Task: estimate the PBE0 result for a neutral Cu interstitial in BaGeOsO6 [P312] (27-atom cell).
Answer: calculated maximum gap around the Fermi energy 1.225 eV, calculated energy of the lowest unoccupied state relative to the highest occupied state 1.225 eV and net spin magnetisation per cell 3 Bohr magnetons